Simulation summary

formula  symmetry  case  theory  calculated E_gap [eV]
trigonal CCrNTa  #156  at the lattice parameters of TaMoCN  PBEsol  0.0